InGaZnO4 (space group P2/m), W-on-In substitution, Ga and Zn ordered in rows, charge +2, spin 1/2, on the In site with 6 O at a mean 2.19 Å, about Ci symmetry, nucleus: In with 6 O at 2.13 to 2.30 Å, 3.34 Å from the atom with the most spin, mean of 2 alike | r2SCAN on HSE06 geometries (remark: sensitive to the k-mesh; the isotropic part lacks core polarization) | ¹¹⁵In isotropic hyperfine constant 76.4 MHz | ¹¹⁵In anisotropic HF coupling A_aniso (A∥ = A_iso + 2A_aniso) 0.83 MHz
a 6-layer stack of MoS2 in AbA CaC AbA BcB CaC AbA stacking, sites lettered from the bottom, anions in capitals | r2SCAN+rVV10 (remark: not checked against measurements) | interlayer binding energy per van der Waals gap 22.18 meV Å⁻²
clean Pd(111) surface, surface Pd atom (bonded to 9 Pd, and to Si of the adsorbate; level with the adsorbate-free surface's top heavy atom; one of 5 alike) beside reacted Si2Cl6 (split into Cl3Si (on Pd), 2 × Cl (on Pd) and ClSi (on Pd)), at a coverage of 0.95/nm² | RPBE ΔSCF on r2SCAN+rVV10 geometries (remark: its lab check passed, but had no case like this; other products may be lower) | Pd 3d5/2 binding energy (referenced to the Fermi level, calibrated to one measured line) 335.37 eV | Pd 3d5/2 relative binding energy (substrate line set to zero) 0.28 eV
the reaction Al(acac)(CH3)2* → Al(acac)(CH3)* + CH3* on Pt(111), acac: acetylacetonate | RPBE//rev-vdW-DF2 | apparent activation energy relative to the gas-phase reactant 0.79 eV
hydroxylated (0001) surface of α-Al2O3 with a bridging OH density of 15.3 nm⁻², Cl atom (bonded to Al; accepting an H bond from O; Cl-Al 2.15 Å; one of 2 alike) of intact adsorbed Al2Cl6, at a coverage of 0.73/nm² | r2SCAN+rVV10 (remark: partly dissociated, with a bond stretched by over 18%) | H···acceptor distance of the hydrogen bond accepted from O 2.29 angstrom | height above the topmost non-hydrogen atom of the adsorbate-free surface 3.0 angstrom
surface reaction MoO2I2_ads → MoOI2_ads + O_ads on Mo(321) with 7.2 × 10¹⁴ cm⁻² of preadsorbed CH3, 1.11 nm² surface supercell | harmonic transition-state theory on optB88-vdW//rev-vdW-DF2 (remark: the same calculation in rev-vdW-DF2 missed its lab check on clean surfaces' barriers; the saddle has no imaginary mode on a rigid slab; the layer rearranges into a higher form than its reference, and a lower one may exist; the search may have missed a lower arrangement of the layer; may be too fast, as any rise to the separated fragments isn't counted) | decadic logarithm of the reactive sticking coefficient at 300 °C in the absence of blocking by the layer 0.0
a regular Si-Si bond with added 2 F near the interface of SiO2 on Si0.5Ge0.5(001) strained to Si, 1.6 Å into the Si0.5Ge0.5 from interface 1 | DFT-HSE06 (remark: one site in one model; one charge is only metastable; this method missed its lab check) | E_t − E_v (+2/+1), Si0.5Ge0.5 -0.52 eV
Ge(100)-(2×1), with one H on each dimer atom, band of the antisymmetric Si-C stretch of CH3 bonded to Si (mixed with the rock of CH3 bonded to Si; 2 modes per cell) at the reacting site after the step Ge-H* + SiMe3(NMe2) → Ge-SiMe3* + HNMe2, 1.3 nm² cell | DFT-PBEsol (remark: not checked against measurements; the product may have lower forms; rough, from few k-points) | IR intensity per cell summed over both in-plane directions 28 km/mol
hydroxylated m-ZrO2(-111) slab with 4.5 bridge-bonded OH per nm² of surface, N atom (in C3H9NOZr; bonded to 2 C and Zr) of the adsorbed product of the step (O)2Zr(NEtMe)2* + H2O → (O)2Zr(NEtMe)(OH)* + HNEtMe (earlier: Zr(NEtMe)4 binds at O-H and loses NEtMe as HNEtMe, then the grafted group loses NEtMe as HNEtMe to another O-H), at a coverage of 0.75/nm² | PBEsol ΔSCF on r2SCAN+rVV10 geometries (remark: its lab check passed, but had no case like this; the product may have lower forms) | N 1s core-level binding energy (CLBE, from the surface's pre-adsorption vacuum level, aligned to one measured peak) 402.41 eV
gaseous Ru(acac)(CO)2, name: (acetylacetonato)dicarbonylruthenium | G0W0@ωB97X-D3(BJ)//ωB97X-D3(BJ) (remark: not checked against measurements) | binding energy of occupied level 31 counted down from the HOMO, degenerate levels counted once 31.5 eV | binding energy of occupied level 32 counted down from the HOMO, degenerate levels counted once 34.4 eV
monoclinic HfO2 (space group P21/c), La-on-Hf substitution neighboring a Cu interstitial, total magnetization (μB): 0 for q = 0, 1 for q = -1, metastable minimum for q = 0 | HISS (remark: one charge is never the lowest (negative U); the host also self-traps holes; such values missed their lab check) | free-to-bound emission linewidth at 0 K (hole capture in charge state -1) 0.57 eV
ordered Hf0.5Zr0.5O2 (space group Pc), Ta-on-Hf substitution neighboring a H interstitial, polar orthorhombic phase, Hf and Zr in alternate (001) planes, charge +1, spin 1/2, about C1 symmetry, nucleus: Zr with 7 O at 2.04 to 2.25 Å, 3.46 Å from the atom with the most spin | r2SCAN on HSE06 geometries (remark: hardly checked against measurements for such a metal; this charge is never the stable one; the isotropic part lacks core polarization; in a test radical the isotropic part was over 25% off the all-electron value) | anisotropic component (A∥ − A_iso)/2 of the ⁹¹Zr hyperfine tensor -0.55 MHz
a Ga vacancy near the interface of pseudomorphic Al0.25Ga0.75N on GaN(0001), 6.2 Å into the GaN from interface 1, the Ga face, (0001), of GaN against Al0.25Ga0.75N, at a site bonded to 4 N | TASK (remark: one site in one model; a broken-symmetry spin state; the same calculation in HSE06 missed its lab check) | effective correlation energy U for defect charge q = 0 0.83 eV
product complex of the gas-phase protolysis Rh(MeCp)(chd) + CH3SH → Rh(CH3S)(chd) + MeCpH, singlet; MeCpH: 1-methylcyclopentadiene, chd: 1,3-cyclohexadiene | r2SCAN-D4//ωB97X-D3(BJ) (remark: not checked against measurements) | relative enthalpy at 298 K (vs. separated reactants) 9.6 kJ mol⁻¹
Zn2SnO4 (P4122) with Hf on 3.12% of the Zn sites (7.7×10²⁰ cm⁻³), periodic array of neutral dopants, site beside 6 O, at the undoped r2SCAN lattice, no spin-orbit coupling | DFT-r2SCAN (remark: the same calculation in HSE06 missed its lab check) | optical bandgap increase with E_F raised rigidly in the undoped host bands to give the same electron count 1.375 eV | optical effective mass of the undoped host in the rigid-band approximation at the same electron concentration 0.471 m_0 | unscreened free-carrier plasma energy from rigid filling of the undoped host's conduction bands to the same electron concentration 2.13 eV
bilayer of GaSe-type Ga2SSe (Se-Ga-Ga-S from the bottom) on ZrS2 in AbC BccB stacking, stacking sequence read from the bottom up, capital letters denote anions, lattice-matched by strain | rev-vdW-DF2 with spin-orbit coupling (remark: not checked against measurements) | valence band edge vs. the vacuum level above the top surface (at 0.21 of the way along Γ→K) -6.246 eV | wavefunction weight on layer 1 from the bottom at the valence band edge E_v 10 % | wavefunction weight on layer 2 from the bottom at the valence band edge E_v 90 % | CBM energy at the M point referenced to the top-surface vacuum level -5.657 eV | layer-resolved CBM weight (layer 1, numbered bottom to top) 99 % | layer-resolved CBM weight (layer 2, numbered bottom to top) 1 %
polar orthorhombic (Pca21) ZrO2 with La on 6.25% of the cation sites and compensating vacancies on 1.56% of the O sites, (001) film at -1% biaxial strain, one quasi-random Zr30La2O63 cell, uniform polarization reversal with oxygen crossing the cation planes, through Pbcm | r2SCAN+rVV10 (remark: this method missed its lab check; real films switch at far lower fields) | E_c,int from the path's maximum slope, forward direction 14.7 MV/cm | intrinsic coercive field for backward switching, from the steepest slope of the energy path 13.7 MV/cm
the aqueous reaction HOCl + SiH(SiH3)2(OSiH3) → HCl + Si(OH)(SiH3)2(OSiH3), undissociated molecules at 1 mol/L in pure water, no explicit solvent | ωB97M-V/C-PCM//B3LYP-D4 (remark: checked against only a few measurements) | reaction free energy at 25 °C -346.7 kJ mol⁻¹
bare Al(111) surface, ordered monolayer of the thiol C7H8S (R-SH → RS* + ½ H2, R = benzyl), molecular coverage 4.84 nm⁻², 2 per periodic cell | rev-vdW-DF2 (remark: not checked against measurements) | bare-surface work function Φ_0 4.27 eV
excess Rh atom in non-crystalline SrTiO3, defect charge +2, E_F at mid-gap, mean over cells (lowest-energy site in each) | HSE06 on r2SCAN geometries (remark: not checked against measurements; a learned potential made the glass) | E_sol vs. isolated Rh atom -3.38 eV
Ge-O bond breaking by HF(aq) in SiGe modeled as a GeH(SiH3)2-OH cluster, 3 additional explicit waters, etchant concentration 1 mol/L, direct mechanism with no adduct formation, alternative to the lowest-energy path located | ωB97M-V/SMD//B3LYP-D4 (remark: this method missed its lab check) | largest free energy barrier at 25 °C measured from the reactants or any preceding minimum 65.5 kJ mol⁻¹
rutile SnO2 (space group P42/mnm), Re on Sn's site, net spin 0 μB at charge +3 and 1 μB at charge +2 | DD-r2SCAN | (+3/+2) defect level above the top of the valence band 0.80 eV | (+3/+2) defect level below the bottom of the conduction band 3.19 eV
the reaction HCHO* → CH2* + O* on Ir(111) precovered with 7.8 Cl per nm², 1.03 nm² cell | RPBE//rev-vdW-DF2 (remark: not checked against measurements; the layer rearranges into a higher form than its reference, and a lower one may exist; an adsorbed state may be short-lived; the search may have missed a lower arrangement of the layer) | reaction energy for separately adsorbed reactants and products 1.00 eV
amorphous In-Ga oxide (In:Ga = 1:1), O atom (bonded to 1 In and 2 Ga; 3.18 Å from the defect) at an O vacancy (charge +2; the missing O was bonded to 1 In and 2 Ga; nearest metals Ga at 1.8 Å, Ga at 2.3 Å, In at 2.5 Å, In at 3.1 Å and In at 3.4 Å) | HSE06 on r2SCAN geometries (remark: such values missed their lab check; a learned potential made the glass) | oxygen-17 quadrupolar coupling C_Q -4.81 MHz
ZrSiO4 (space group I41/amd), F-on-O substitution neighboring an O monovacancy, charge -2, spin 1/2, about Cs symmetry, nucleus: O with 1 Si at 1.62 Å and 2 Zr at 2.13 to 2.26 Å, 3.88 Å from the atom with the most spin, mean of 2 alike | DFT-HSE06 (remark: the sign means little, as η is near 1) | oxygen-17 quadrupole coupling constant (QCC) -2.56 MHz | η 0.96
P42/nmc tetragonal ZrO2 containing 9.38% gallium and 9.38% vanadium on the metal sites, zero stress, one Zr26Ga3V3O64 special quasirandom structure (SQS) | r2SCAN+rVV10 (remark: not checked against measurements; the tetragonal cell is distorted, and is tetragonal only on average) | average high-frequency dielectric constant ε_∞ 5.17
amorphous In-Ga-O with In:Ga = 2:1, O atom (neighbours In at 2.10 Å (which has 6 O), In at 2.18 Å (6 O), In at 2.20 Å (4 O), In at 2.22 Å (6 O); 2.53 Å from the defect) at interstitial H (charge -1; as H on metal; nearest metals In at 1.8 Å, In at 2.3 Å, Ga at 2.5 Å, In at 3.2 Å and Ga at 3.5 Å) | LAK ΔSCF on r2SCAN geometries (remark: not checked against measurements; a learned potential made the glass; usually not the lowest form at this charge; without the cell's charged background, about 0.2 eV higher per unit of positive charge) | O 1s core-level binding energy shift relative to the O average in the defect-free film -0.69 eV
amorphous In-Ga-Zn oxide (In:Ga:Zn = 4:1:1), In atom (bonded to 5 O; to 6 O without the defect; 3.64 Å from the defect) at interstitial H (charge -1; as H on metal; nearest metals In at 1.8 Å, Zn at 2.0 Å, In at 2.6 Å, Ga at 3.0 Å and Ga at 3.2 Å) | DFT-r2SCAN (remark: such values missed their lab check, which had only other elements; a learned potential made the glass; usually not the lowest form at this charge) | ¹¹⁵In NQCC (C_Q) 204 MHz | quadrupole asymmetry parameter η 0.27
cubic Sc2O3, Mg-on-Sc substitution neighboring a Mg-on-Sc substitution, charge 0, on the Sc site with 6 O at 2.08 to 2.16 Å and the Sc site with 6 O at 2.12 Å, atom: O with 1 O at 1.53 Å, 2 Mg at 2.04 to 2.34 Å and 1 Sc at 2.29 Å, 2.0 Å from the defect | PBEsol ΔSCF on r2SCAN geometries (remark: such values missed their lab check; less sure, as charge may have moved towards the hole) | E_B(O 1s) − E_B(O 1s, perfect crystal) 2.04 eV
amorphous indium gallium zinc oxide with an atomic ratio of In:Ga:Zn = 1:4:1, O atom (neighbours Ga at 1.84 Å (which has 4 O), Ga at 1.87 Å (4 O), Ga at 2.13 Å (6 O)), defect-free quenched configuration #8, spectral broadening 1 eV, measured ZnO peak used as the energy calibration standard | r2SCAN with a full core hole (remark: such values missed their lab check; a learned potential made the glass) | leading-edge position of the O K-edge XAS at σ_abs = 0.25 Mb 532.32 eV | center of mass of the O K-edge XAS spectrum between 528 and 548 eV 538.70 eV | location of the 1st of 4 maxima in the O K-edge absorption cross-section 534.2 eV | absorption peak position E_peak at the O K edge (peak 2 of 4) 536.9 eV | O K-edge XANES peak position (peak 3 of 4) 541.2 eV | energy of the 4th of 4 peaks in the oxygen K-edge X-ray absorption spectrum 544.9 eV
gas-phase proton-transfer reaction WH2F4 + H2 → WH3F3 + HF | r2SCAN-D4 on a saddle from the learned potential OrbMol-v2 (remark: not checked against measurements; DFT didn't confirm this saddle) | singlet TS electronic energy with respect to the isolated reactants 91.8 kJ mol⁻¹
reaction RhCp(CO)2(g) + 29/2 O3(g) → Rh(s) + 7 CO2(g) + 29/2 O2(g) + 5/2 H2O(g) | optB88-vdW//rev-vdW-DF2 (remark: this method missed its lab check, putting depositions too far uphill) | ΔE_elec of reaction -51.23 eV | Δ_rG at 200 °C, p_i = 1 bar for every gas -56.53 eV | Δ_rG at 300 °C, p_i = 1 bar for every gas -57.71 eV | Δ_rG at 400 °C, p_i = 1 bar for every gas -58.85 eV